Computed values

Task: estimate the PBEsol on rescaled r2SCAN geometries result for a B interstitial in titanium monosilicide (space group Pnma) (B at the most stable site, with 2 Si and 4 Ti neighbors, relative to α-rhombohedral boron) (remark: not checked against measurements).
Answer: energy of solution ΔE_sol (ZPE not included) 1.30 eV

Task: estimate the ωB97X-D3(BJ) result for gaseous IrH(Me-amd)(NH2)(CO)2 (Me-amd: N,N'-dimethylacetamidinate).
Answer: molecular dipole moment 2.43 D